Calculated properties

| Compound | Case | Method | Remark | Optical (vertical) transition level ε_opt(+1→0) with respect to the valence band maximum of amorphous InGaZnO4 [eV] | Energy gained by relaxing the defect in charge state 0 from the geometry of charge state +1 [eV] | Optical (vertical) transition level ε_opt(0→+1) with respect to the valence band maximum of amorphous InGaZnO4 [eV] | Energy gained by relaxing the defect in charge state +1 from the geometry of charge state 0 [eV] | Offset ΔQ of the potential energy minima in the configuration coordinate diagram, +1/0 [amu^½ Å] |
|---|---|---|---|---|---|---|---|---|
| near-interfacial V_O in an amorphous SiO2/InGaZnO4 bilayer, both layers amorphous | 1.6 Å into the amorphous SiO2 from interface 1, at a site bonded to 2 Si + 1 Zn | HSE | one site in one model; a metastable level; a nearby site is lower; a lower state of another sort isn't counted; this method missed its lab check; includes rebonding | 3.22 | 1.90 | -0.04 | 1.36 | 6.2 |